[r²SCAN] Hf2Ti3C4 (C2/m): theoretical E_gap = 0.00 eV